Simulation summary

* alpha-GaN, Re dopant on a Ga site, charge 0, atom: Ga with 4 N at 1.95 to 1.99 Å, 5.0 Å from the defect: r2SCAN ground-state q_Bader(Ga) 1.61 e, shift in the QTAIM atomic charge of Ga from its value in the defect-free crystal 0.00 e
* β-Ga2O3 (C2/m), C on O's site next to S on O's site, charge 0, on the O site with 3 Ga at 1.84 to 1.94 Å, atom: Ga with 5 O at 1.95 to 2.26 Å and 1 C at 1.98 Å, 2.0 Å from the defect: r2SCAN ground-state q_Bader(Ga) 1.81 e, shift in the QTAIM atomic charge of Ga from its value in the defect-free crystal -0.19 e
* ZB AsGa, Cu–O complex (Cu_Ga–O_As), in the q = -1 charge state: r2SCAN 3-atom average of the Ga net atomic charge (Bader) at 2.8 Å from the defect center 0.92 e, 3-atom average of the As net atomic charge (Bader) at 3.1 Å from the defect center -0.61 e, 2-atom average of the As net atomic charge (Bader) at 4.0 Å from the defect center -0.67 e, 2-atom average of the Ga net atomic charge (Bader) at 4.2 Å from the defect center 0.65 e, 3-atom average of the As net atomic charge (Bader) at 5.0 Å from the defect center -0.67 e, 3-atom average of the Ga net atomic charge (Bader) at 5.1 Å from the defect center 0.66 e
* cubic GaSb, Si–vacancy complex (Si_Sb–V_Sb), in the q = 0 charge state: r2SCAN Bader effective charge of an individual Ga atom at a distance of 1.8 Å from the defect center 0.24 e, 2-atom average of the Ga net atomic charge (Bader) at 3.2 Å from the defect center 0.24 e, Bader effective charge of an individual Ga atom at a distance of 3.3 Å from the defect center 0.28 e, Bader effective charge of an individual Sb atom at a distance of 3.5 Å from the defect center -0.30 e, Bader effective charge of an individual Ga atom at a distance of 3.8 Å from the defect center 0.29 e, Bader effective charge of an individual Ga atom at a distance of 4.1 Å from the defect center 0.21 e